DFT results

Al$_5$Co$_4$Pt (P4/mmm, #123), -1.6% (001) biaxial strain | r²SCAN | V/N 11.7 Å3/atom
CoMnNi$_6$ (Pmm2, #25) | GGA-PBEsol | magnetization M 1.05 μB per atom